| compound | space group | method | difference between the lowest direct and fundamental band gaps (E_dir − E_g) in DD-r2SCANH [eV] |
|---|---|---|---|
| TaBr4 | C2/m, monoclinic | DD-r2SCANH with spin-orbit coupling | 0.03 |